Computed values

one-shot HSE06 on r²SCAN+rVV10 orbitals and geometries predicts that a free-standing (100) film of 6 cation layers cut from antipolar orthorhombic (Pbca) ZrO2 (indexed on a 10.1 × 5.3 × 5.1 Å cell, at -1.5% biaxial strain, bare) (remark: not checked against measurements) has a specific surface energy (mean of both faces, relative to the equally strained crystal) of 1.84 J m-2, a relative energy (unstrained monoclinic P21/c bulk taken as zero) of 566.3 meV per cation and an energy of the bulk counterpart under the same strain above the strain-free bulk P21/c phase of 70.3 meV per cation.
r²SCAN + SOC + Boltzmann transport with a constant mean free path predicts that FeB-type zirconium monosilicide (r2SCAN-relaxed structure, b < c < a) (remark: not checked against measurements) has an orbital contribution to the transverse MR ratio (3-axis avg., B·λ = 100 T·nm) of 4.1 %, an orbital contribution to the transverse MR ratio (3-axis avg., B·λ = 1000 T·nm) of 130 %, an orbital magnetoresistance with field parallel to current (average of three axes, B times mean free path = 100 T nm) of 1.5 % and an orbital magnetoresistance with field parallel to current (average of three axes, B times mean free path = 1000 T nm) of 30 %.
r²SCAN+rVV10 predicts that a shorted capacitor of wurtzite ZnO (0001) between N-ended NbN(111) electrodes (8 cation planes thick, rock-salt NbN strained to fit the film, abrupt single-domain model, at the interface that the polarization points toward) (remark: not checked against measurements; an electrode reconstructed) has an areal number density of film Zn to electrode N contacts of 11.1 per nm², a shortest Zn(film)–N(electrode) distance of 1.99 Å and an average Zn(film)–N(electrode) bond length of 1.99 Å.
HSE06 gives a substitutional Nb impurity at the Al site in α-aluminum(III) oxide (minimum-energy configuration at every charge state) (remark: the supercell may bias an open shell's anisotropy; not checked against measurements) a CTL (+2/+1) referenced to the valence band edge, cell volume changed hydrostatically by -1.5% of 3.568 eV, a CTL (+2/+1) referenced to the valence band edge, cell volume changed hydrostatically by +1.5% of 3.579 eV, a CTL (+2/+1) referenced to the valence band edge, -2% in-plane biaxial strain on (001) of 3.518 eV, a CTL (+2/+1) referenced to the valence band edge, +2% in-plane biaxial strain on (001) of 3.404 eV, a (+2/+1) charge transition level above the VBM at -1% strain under uniaxial stress along [100], most favorable defect orientation of 3.546 eV and a (+2/+1) charge transition level above the VBM at +1% strain under uniaxial stress along [100], most favorable defect orientation of 3.528 eV.
harmonic transition-state theory on optB88-vdW//rev-vdW-DF2 gives the reaction Al(N(CH3)2)3* → Al(N(CH3)2)2* + N(CH3)2* on Al-terminated RuAl(100) (remark: the same calculation in rev-vdW-DF2 missed its lab check on barriers) a log10 of the forward rate constant in s⁻¹ at 200 °C of 5.2, a log10 of the forward rate constant in s⁻¹ at 300 °C of 6.6, a log10 of the forward rate constant in s⁻¹ at 400 °C of 7.6, a log₁₀(k_−1/s⁻¹), reverse step, per site with θ = 1 for each reacting adsorbate, T = 300 °C of 9.6 and a log10 γ at 300 °C, γ = reaction probability per gas-surface collision of 0.0.
ωB97M-V//ωB97X-D3(BJ) predicts that gas-phase decomposition of the Ge(NCO)4⁻ anion to NCO⁻ and neutral Ge(NCO)3 (remark: not checked against measurements) has a dissociation energy at 0 K of 2.26 eV.
transition-state theory on r²SCAN+rVV10 gives one H2O molecule in amorphous SiCN:H with a hydrogen content of 39 at.% (simulation cell Si36N22C28H54) (bottleneck geometry for a single cell: centre to nearest atom of the empty glass 1.24 Å, shortest guest–glass separation H···N 1.76 Å) (remark: not checked against measurements; the glass is a bond-switching model; may hold only below about 10^3 Pa; for the intact gas, which may also react with the glass; uncertain by an order of magnitude or more; a real film may be far more permeable) a log10(P in mol/m/s/Pa) for the given cell, dilute-gas regime, 25 °C of -30.0.
RPBE//rev-vdW-DF2 gives the reaction W(Cp)* + H* → W* + CpH* on W(110) (remark: this method puts whole depositions too far uphill) an energy of reaction with all species adsorbed separately of 1.14 eV.
B2GP-PLYP-D3(BJ)//ωB97X-D3(BJ) predicts that the gas-phase dissociative ionization e⁻ + Ir(EtCp)(CO) → Ir(CO) + EtCp⁺ + 2 e⁻ (remark: not checked against measurements; a ground state's spin is unsure) has a thermodynamic energy threshold E_thr at 0 K of 11.13 eV.
HSE06-D3(BJ)//r²SCAN+rVV10 predicts that the reaction [C5H15N2Si]* + Ru(tmm)(CO)3 → [C5H15N2Si]Ru(tmm)(CO)2* + CO (Ru(tmm)(CO)3 = tricarbonyl(trimethylenemethane)ruthenium) at a full inhibitor layer of tris(dimethylamino)(methyl)silane (bound by SiMe(NMe2)3 + H* → SiC5H15N2* + C2H7N; 1.4 per nm²) on a-SiO2 (4.1 OH/nm²) (lateral cell area: 1.45 nm²) (remark: not checked against measurements; one patch of a glass that a learned potential made; the slab has a lower form) has an energy change of reaction from isolated reactants to adsorbed products of 0.61 eV and a reaction energy to the fully separated products, referenced to the separated reactants of 0.85 eV.
r²SCAN gives the Σ5 (310)[001] symmetric tilt grain boundary in diamond-cubic C (remark: not checked against measurements) a separation work with plain, relaxed crystal surfaces as the final state of 11.23 J m-2 and a Griffith work of fracture of the perfect crystal on the boundary planes of 13.92 J m-2.
ωB97M-V/C-PCM//B3LYP-D4 predicts that the reaction of the OH⁻ anion with InCl2(H2O)–AsH2 (model compound for InAs) that cleaves the In–As linkage in water (hydrolysis reaction, 3 additional explicit waters, etchant concentration 1 mol/L) (remark: this method missed its lab check; the change with temperature is unreliable; the metal has fewer neighbors than in many solids, so may react far more easily than its film; the metal may hold too few waters; ωB97M-V's barriers on metals are below measured ones) has a base-10 logarithm of the per-bond Eyring rate in s⁻¹ at 80 °C and an etchant concentration of 1 mol L⁻¹ of -4.6.
r²SCAN predicts that the N vacancy in beta-trisilicon tetranitride (P63/m) (N site in a shell of 3 Si, mean radius 1.73 Å, charge states +1 and 0 with net moments of 0 μB and 1 μB respectively) has a mass-weighted lattice relaxation ΔQ between the +1 and 0 charge states of 2.31 amu^½ Å and a maximum atomic displacement between charge states +1 and 0 of 0.23 Å.
HSE06 on r²SCAN geometries predicts that a Zn atom (bonded to 4 O; 3.82 Å from the defect) at interstitial H (charge +1; as a hydroxyl; nearest metals Ga at 2.3 Å, Zn at 2.5 Å, Zn at 2.6 Å, Ga at 2.6 Å and Zn at 2.8 Å) in amorphous InGaZnO4 generated with a cooling rate of 270 K/ps (remark: such values missed their lab check; a learned potential made the glass; includes a lasting rearrangement of the glass; the sign means little, as η is near 1) has a C_Q(⁶⁷Zn) of -24.2 MHz.
CCSD(T)//ωB97X-D3(BJ) gives the dissociation of an isolated WClBr molecule into WBr and Cl⁻ upon capture of a free electron (remark: not checked against measurements; a ground state's spin is unsure) a thermodynamic energy threshold E_thr at 0 K of 0.95 eV.
r²SCAN+rVV10//rev-vdW-DF2 gives the CH3NCH adsorbate on the N/Ti-terminated TiN(100) facet (remark: the same calculation in rev-vdW-DF2 missed its lab check) a formation energy referenced to gas-phase CH4, NH3 and H2 of 2.72 eV.
HSE06 + a hydrogenic model with r²SCAN's band mass predicts that a substitutional Bi impurity at the Si site in beta-carborundum (remark: spin-orbit coupling matters here, and is left out; this method missed its lab check) has a charge-state transition level (+/0) referenced to the VBM of 2.19 eV and a charge-state transition level (+/0) under the CBM of 0.04 eV.
r²SCAN+rVV10 gives a substitutional S impurity at the Te site in sphalerite zinc telluride a Bader charge on S for defect charge state q = 0 of -0.96 e.
LAK with a full core hole on r²SCAN geometries predicts that an O atom (neighbours Ga at 1.86 Å (which has 4 O), Zn at 1.93 Å (4 O), In at 2.28 Å (5 O), In at 2.63 Å (4 O); 2.73 Å from the defect) at an O vacancy (charge 0; the missing O was bonded to 2 In and 2 Zn; nearest metals In at 1.8 Å, In at 2.2 Å, Zn at 2.4 Å, Zn at 3.0 Å and Zn at 3.4 Å) in amorphous In-Ga-Zn-O (In:Ga:Zn = 1:1:4) (spectral broadening 1 eV, measured ZnO peak used as the energy calibration standard) (remark: not checked against measurements; a learned potential made the glass; it may ionize in a larger cell) has a cross section at the 1st of 2 maxima in the O K-edge NEXAFS spectrum of 1.15 Mb and an absolute height of the 2nd of 2 peaks in the oxygen K-edge absorption spectrum of 0.37 Mb.
RPBE gives Mo (molybdenum) (Im-3m) (under (123)[-1-11] shear, all other stress components relaxed) a true shear stress at a shear strain of 19.2% of 14.7 GPa and a true shear stress at a shear strain of 21% of 14.2 GPa.
PBEsol gives Si at the coincidence interface of Rh(111) with Ti-terminated TiN(111) (one solute atom per 1.00 nm², matched at 16:13 surface cells, rotated by 13.9°, TiN strained by -0.4% and -0.4%) (remark: the same calculation in r2SCAN missed its lab check; an idealized interface, with no sites tried inside the TiN; the conductor would break within itself first) a Rice-Wang change in cleavage work per impurity atom (negative when embrittling), impurity left on the TiN side of the cleaved interface of 1.05 eV.
rev-vdW-DF2 gives the reaction SiF2I2* → SiF2I* + I* on Si-terminated PtSi(011) (axes b < a < c) (remark: the barrier may be too low, as DFT didn't follow the whole path) a Si–I distance in the transition state, breaking bond of 2.71 Å, an imaginary frequency of the transition state (magnitude, rigid slab) of 70 cm⁻¹, a net QTAIM charge on the adsorbate in the transition state of -0.22 e and a zero-point energy correction to the forward activation energy of -0.04 eV.
ωB97M-V//ωB97X-D3(BJ) gives gaseous Rh(acac)(NH2)2 (acac: acetylacetonate) a spin multiplicity M of the ground electronic state of 3.
r²SCAN+rVV10 gives the reaction [C4H7O]* + Ru(chd)(CO)3 → [C4H7O]Ru(chd)(CO)2* + CO (Ru(chd)(CO)3 = tricarbonyl(1,3-cyclohexadiene)ruthenium) at a full inhibitor layer of butanal (bound by butanal → C4H7O* + ½ H2; 3.8 per nm²) on clean (0001) surface of ruthenium (lateral cell area: 1.57 nm²) (remark: an unconfirmed saddle) a dTS(Ru–O), reacting atoms of 2.71 Å and a dTS(Ru–C), reacting atoms of 2.83 Å.